| Crystal | Space group | Method | Remark | Result |
|---|---|---|---|---|
| Mg$_4$MnSe$_5$ | No. 82 | r²SCAN+rVV10 and HSE06 | signs depend on the cell's orientation | d$_{14}$ 7.3 pC/N; d$_{15}$ 5.5 pC/N; d$_{31}$ 2.7 pC/N; d$_{36}$ 7.3 pC/N |
| SrVMoO$_6$ | No. 1 | r²SCAN+U and HSE06 | signs depend on the cell's orientation | d$_{31}$ 1.5 pC/N; d$_{32}$ -0.3 pC/N; d$_{33}$ -0.9 pC/N; d$_{34}$ 0.2 pC/N; d$_{35}$ 0.5 pC/N; d$_{36}$ -0.4 pC/N |